First-principles data

| Formula | Symmetry | Functional | Computed band gap [eV] |
|---|---|---|---|
| zircon-type BNbO4 | - | HSE06@PBE | 5.0 |
| pyrite-type HAlO2 | - | HSE06@PBE | 7.3 |
| Ge2ScSbTe5 | Cm | HSE | 0.8 |
| ZrTiN2I2 | No. 25 | GGA-PBE | 0.4 |